crystal	symmetry	case	method	result
BaCaO2	Pnma	(010) surface, 5.5 Å film	DFT-HSE06	calculated E_g 2.4 eV
RaAg2SnS4	I222	(010) surface, 7.2 Å film	SCAN+rVV10	electron affinity χ 4.0 eV
ZrRuSb	F-43m	Pb substituting for Sb, 1 in 8	SG4	substitution energy E_sub 1.7 eV
Zr4SiC2P	P-6m2	(11-20) surface, 5.0 Å film	HSE12	DOS near E_F (about ±0.2 eV) 0.218 states/eV per atom